DFT results

With r²SCAN+U, we obtain for monoclinic ZnNiPuO6 (C2/c) a Ni-projected spin moment magnitude from a calculation with spin-orbit coupling of 1.00 Bohr magnetons and a Pu-projected spin moment magnitude from a calculation with spin-orbit coupling of 1.08 Bohr magnetons.
With r²SCAN, we obtain for orthorhombic BaAu3P (Cmcm) a theoretical bandgap of 0.00 eV.
With r²SCAN+rVV10 shifted to the HSE06 gap, we obtain for orthorhombic ClO2 (Pbca) a n (E ∥ a, λ = 589 nm) of 1.38, a nb(589 nm) of 2.61 and a n (E ∥ c, λ = 589 nm) of 0.94.
With r²SCAN shifted to the HSE06 gap, we obtain for Na2Cm2Ti3O10 (I4/mmm) an ordinary refractive index at 589 nm of 2.19 and a n (E ∥ c, λ = 589 nm) of 2.22.
With r²SCAN, we obtain for Cs2KPu3O12 (R-3m) a saturation magnetisation μ_0M_s of 0.035 T.
With r²SCAN+rVV10, we obtain for monoclinic InAsSe3 (C2/m) a selenium 4p occupation number per atom of 4.4 and a barycentre of the filled part of the Se 4p band referenced to the valence band edge Ev of -2.58 eV.
Calculations on Yb(NH2)2 (I41/amd) with r²SCAN yield an intraband plasma frequency of 1.43 eV, a root-mean-square Fermi velocity of 1.35 ×10⁵ m/s, a ρ·λ of 74.1 ×10⁻¹⁶ Ω m², a minimum unscreened plasma frequency of 1.33 eV, a Drude plasma energy (maximum over directions) of 1.48 eV and a resistivity × MFP along the best axis of 69.0 ×10⁻¹⁶ Ω m².
Calculations on tetragonal HgCdSe2 (I-42d) with r²SCAN+rVV10 yield a rigidity modulus of 13.5 GPa, a Young's modulus of 37.4 GPa, a Poisson's ratio (μ) of 0.38, a crystal density of 6.82 g/cm3, a hydrostatic bulk modulus of 53.7 GPa and a universal anisotropic index of 1.4.